{"formula": "RbNiO2", "sg": "No. 12", "xc": "r²SCAN+U", "V/N [Å3/atom]": 13}
{"formula": "MnCrS2", "sg": "No. 12", "xc": "DFT-HSE06", "theoretical direct band gap [eV]": 2.02}
{"formula": "Na2CrO4", "sg": "No. 227", "xc": "DFT-PBE", "magnetization M [μ_B/atom]": 0.0}
{"formula": "K9Sm2Zn5", "sg": "No. 164", "xc": "the learned potential PET-OMat, at its own relaxed structure and not DFT's", "equilibrium volume predicted by a machine-learned interatomic potential [Å3/atom]": 49.96, "formation energy ΔEf with structures relaxed and evaluated by a machine-learned interatomic potential [eV per atom]": -0.091, "MLIP energy above competing phases (MLIP-relaxed structures) [meV/atom]": 70}
{"formula": "TlMgVO4", "sg": "P1", "xc": "DFT-r2SCAN", "magnetization M [μ_B/atom]": 0.0}
{"formula": "Tl3TaS4", "sg": "No. 215", "xc": "HSEsol", "theoretical band-gap energy [eV]": 1.6, "experiment": "Tl3TaS4 (I-43m): optical gap 2.6 eV (optical transmittance edge)"}
{"formula": "NaFe2Pd3", "sg": "No. 191", "xc": "DFT-r2SCAN", "maximum atomic magnetic moment μ_max [Bohr magnetons]": 3.38, "μ0M [T]": 0.85, "magnitude of the spin polarisation of the Fermi-level density of states [%]": 64, "ferromagnetic stabilization energy relative to the lowest competing magnetic order [meV per magnetic atom]": 46}
{"formula": "MgAlPTe", "sg": "No. 156", "xc": "DFT-HSE06", "theoretical direct band gap [eV]": 1.74}